Cd11Na3 (Immm) by r2SCAN+rVV10 => intermediate principal plasma energy normalized to the largest 0.86, solar absorptance of a flat surface 22 %, daylight transmittance at a film thickness of 10 nm 25 %, −ε_1/ε_2 at 633 nm 1.15, 633 nm reflectivity 77 %, difference in %R between polarizations (λ = 633 nm) 3 points
ordered GaSb0.5P0.5 (R3m) by DFT-HSE06 => theoretical E_g (direct) 0.12 eV
In3Nb13 (Fm-3) by DFT-r2SCAN => bulk modulus K 165 GPa
AuBa2Rh (Amm2) by r2SCAN+rVV10 => spin polarization of the current (negative for minority spin) 0.00 %, √⟨v_F²⟩ 4.04 10⁵ m/s, smallest principal plasma frequency 1.34 eV, ρ_0λ 72.4 10⁻¹⁶ Ω m², resistivity–mean free path product along the most favorable axis 45.6 10⁻¹⁶ Ω m², ρ × λ (worst-case axis) 106.6 10⁻¹⁶ Ω m²